- neutral Ne atom interacting with a neutral Al atom in vacuum, vs. E$_{cm}$, classical scattering on the repulsive part of V(r), lowest state found: scalar-relativistic CCSD(T) (remark: not checked against measurements) momentum-transfer cross section at 100 eV 2.22 Å², momentum-transfer cross section at 300 eV 1.23 Å², momentum-transfer cross section at 1000 eV 0.492 Å², momentum-transfer cross section at 3000 eV 0.196 Å²
- neutral H atom interacting with a neutral Nb atom in vacuum, vs. E$_{cm}$, classical scattering on the repulsive part of V(r), lowest state found: scalar-relativistic ωB97M-V (remark: not checked against measurements) momentum-transfer cross section at 100 eV 1.10 Å², momentum-transfer cross section at 300 eV 0.507 Å², momentum-transfer cross section at 1000 eV 0.168 Å², momentum-transfer cross section at 3000 eV 0.0531 Å²
- an isolated pair of neutral Tc and Cd atoms, lowest electronic state found, classical scattering by the repulsive part of the potential, by centre-of-mass energy: scalar-relativistic MP2 (remark: not checked against measurements) momentum-transfer cross section at 100 eV 5.08 Å², momentum-transfer cross section at 300 eV 3.20 Å², momentum-transfer cross section at 1000 eV 1.84 Å², momentum-transfer cross section at 3000 eV 1.01 Å²
- neutral Cl atom interacting with a neutral Bi atom in vacuum, vs. E$_{cm}$, classical scattering on the repulsive part of V(r), lowest state found: scalar-relativistic Hartree-Fock (remark: not checked against measurements) momentum-transfer cross section at 100 eV 4.93 Å², momentum-transfer cross section at 300 eV 2.96 Å², momentum-transfer cross section at 1000 eV 1.56 Å², momentum-transfer cross section at 3000 eV 0.789 Å²
- neutral Mg atom interacting with a neutral Ir atom in vacuum, vs. E$_{cm}$, classical scattering on the repulsive part of V(r), lowest state found: scalar-relativistic MP2 (remark: not checked against measurements; less sure, as one determinant describes the pair poorly) momentum-transfer cross section at 100 eV 3.77 Å²
- neutral Ne atom interacting with a neutral Cs atom in vacuum, vs. E$_{cm}$, classical scattering on the repulsive part of V(r), lowest state found: scalar-relativistic LDA (remark: not checked against measurements) momentum-transfer cross section at 100 eV 3.57 Å², momentum-transfer cross section at 300 eV 2.14 Å², momentum-transfer cross section at 1000 eV 1.06 Å²
- neutral H atom interacting with a neutral Os atom in vacuum, vs. E$_{cm}$, classical scattering on the repulsive part of V(r), lowest state found: scalar-relativistic CCSD(T) (remark: not checked against measurements; less sure, as one determinant describes the pair poorly) momentum-transfer cross section at 1000 eV 0.229 Å², momentum-transfer cross section at 3000 eV 0.0847 Å²
- neutral Kr atom interacting with a neutral Ag atom in vacuum, vs. E$_{cm}$, classical scattering on the repulsive part of V(r), lowest state found: scalar-relativistic MP2 (remark: not checked against measurements; less sure, as one determinant describes the pair poorly) momentum-transfer cross section at 1000 eV 1.72 Å², momentum-transfer cross section at 3000 eV 0.894 Å²